Computed values

With r2SCAN meta-GGA, we obtain for monoclinic AgPtSr [No. 14] a V/N of 23.6 Å^3/atom.